Calculated properties

Within HSE, Ni6Co2O9 [P-31m, #162] is found to have a largest atom-resolved magnetic moment of 1.66 μ_B, a net magnetization of 0.00 T and an energy change from FM to the most stable non-FM ordering of -66 meV per magnetic atom.
Within r²SCAN, the H_i defect in MgHfB4 [Immm, #71] is found to have an interstitial hydrogen binding energy of -0.82 eV, a ΔV on adding one H atom of 2.3 Å³ and a change in total magnetization of the cell upon insertion of one H atom of 0.00 μ_B.
GeSi6C7 [P6_3, #173] was studied in evGW0, where its computed bandgap energy equals 3.6 eV.
HfAs2O7 [C2, #5] was studied in r²SCAN, where its mean atomic volume equals 14 Å3/atom.
Within r2SCAN+U, LiNi8Ga3O16 [Pm, #6] is found to have a bulk modulus B of 189 GPa.
Within r²SCAN, K4Mo14N21 [R3, #146] is found to have a bulk modulus B of 134 GPa.
Al2Si7C7N2 [P3m1] was studied in r2SCAN+rVV10, where its modulus of rigidity equals 180 GPa and its elastic modulus equals 426 GPa.
Within r2SCAN+rVV10, Cs2Pt2In [Immm] is found to have an E_f of -0.3 eV atom⁻¹.
Within BEEF-vdW, on RPBE's structures, the (10-10) facet of IrPd7Bi2Sb6 [P-3m1, #164] is found to have a H adsorption energy (BEEF-vdW) of -0.18 eV, a S adsorption energy (BEEF-vdW) of -0.52 eV and a BEEF-vdW adsorption energy difference (H minus S) of 0.34 eV.
Mo2Re2O13 [Cmc21] was studied in r2SCAN+U+rVV10, where its modulus of rigidity equals 35 GPa and its elastic modulus equals 81 GPa.
Within r2SCAN+rVV10, EuGe16Te31 [P1, #1] (remark: the magnetic order is undecided) is found to have a magnetization M of 0.1 μ_B/atom.
The (010) surface of Ca3BeV12O32 [P1] was studied in r²SCAN, where its surface energy γ equals 0.5 J/m².
Within r²SCAN, Li3InV2O8 [R3, #146] is found to have an E_f of -2.4 eV atom⁻¹.
The (102) surface of α-AgSbS2 [C2/c] was studied in r2SCAN+rVV10, where its surface energy γ equals 0.4 J/m².
Within r²SCAN, the (001) facet of TaBe [Cmcm, #63] is found to have a surface energy γ of 3.1 J/m².
Within r2SCAN+rVV10, InTiTe2 [R-3m, #166] is found to have a magnetization M of 0.0 μ_B/atom.